Formula & Space group & System & Functional & Result \\
\hline
PbSiGe2 & P-4m2 & on the lattice of SnSiGe2 & DFT (PBE) & B0 63 GPa \\
HfGeO4 & P-4m2 & - & MACE-MPA-0 (machine-learned potential) & lowest q = 0 optical phonon frequency ν_opt (minus sign if imaginary) 37.33 cm⁻¹ \\